Formula, Space group, Functional, Result
Ba8As5O, I-4, r2SCAN+rVV10, distance between the nearest barium and oxygen atoms 2.83 Å; distance between the nearest barium and arsenic atoms 3.20 Å
cesium hexachloroprotactinate(IV), Fm-3m, r2SCAN+rVV10, distance between the nearest protactinium and chlorine atoms 2.64 Å; distance between the nearest cesium and chlorine atoms 3.73 Å
K5AuSb2, R-3m, r2SCAN+rVV10, distance between the nearest gold and antimony atoms 2.64 Å; distance between the nearest potassium and antimony atoms 3.47 Å; distance between the nearest potassium and gold atoms 3.53 Å; smallest potassium–potassium separation d_min 3.69 Å
CsCeMo2O8, P-3m1, r2SCAN+U, distance between the nearest molybdenum and oxygen atoms 1.72 Å; distance between the nearest cerium and oxygen atoms 2.37 Å; distance between the nearest cesium and oxygen atoms 3.26 Å
FePd3Al4, P4/mmm, DFT-r2SCAN, distance between the nearest iron and aluminum atoms 2.51 Å; distance between the nearest palladium and aluminum atoms 2.63 Å
Pd6PtCu5, Cmmm, DFT-r2SCAN, distance between the nearest palladium and copper atoms 2.60 Å; distance between the nearest palladium and platinum atoms 2.70 Å
Bi2SbSe4, C2/m, r2SCAN+rVV10, distance between the nearest antimony and selenium atoms 2.84 Å; distance between the nearest bismuth and selenium atoms 2.86 Å
MnTi2S4, R3m, DFT-r2SCAN, distance between the nearest manganese and sulfur atoms 2.34 Å; distance between the nearest titanium and sulfur atoms 2.41 Å
KEu(SeO4)2, P-1, DFT-r2SCAN, distance between the nearest selenium and oxygen atoms 1.63 Å; distance between the nearest europium and oxygen atoms 2.33 Å; distance between the nearest potassium and oxygen atoms 2.65 Å
AgPd(IO3)3, P-1, DFT-r2SCAN, distance between the nearest iodine and oxygen atoms 1.78 Å; distance between the nearest palladium and oxygen atoms 1.99 Å; distance between the nearest silver and oxygen atoms 2.33 Å
CoSc2RhTe2, Pm, DFT-r2SCAN, distance between the nearest cobalt and scandium atoms 2.59 Å; distance between the nearest cobalt and tellurium atoms 2.60 Å; distance between the nearest scandium and rhodium atoms 2.66 Å; distance between the nearest rhodium and tellurium atoms 2.69 Å
CaCu3Al5, Cmcm, DFT-r2SCAN, distance between the nearest copper and aluminum atoms 2.39 Å; distance between the nearest calcium and copper atoms 3.29 Å
Hf6InSn, Pm-3, DFT-r2SCAN, smallest hafnium–hafnium separation d_min 2.78 Å; distance between the nearest hafnium and indium atoms 3.11 Å; distance between the nearest hafnium and tin atoms 3.12 Å
Ce6PuCoTl2, Fm-3m, DFT-r2SCAN, distance between the nearest cerium and plutonium atoms 2.45 Å; distance between the nearest cerium and cobalt atoms 2.65 Å; distance between the nearest cerium and thallium atoms 3.61 Å
PdCuAl2, P4/mmm, DFT-r2SCAN, distance between the nearest copper and aluminum atoms 2.58 Å; distance between the nearest palladium and aluminum atoms 2.63 Å
Y2ScNiCu2Al3, Amm2, DFT-r2SCAN, distance between the nearest nickel and aluminum atoms 2.49 Å; distance between the nearest copper and aluminum atoms 2.66 Å; distance between the nearest scandium and copper atoms 2.78 Å; distance between the nearest yttrium and copper atoms 2.87 Å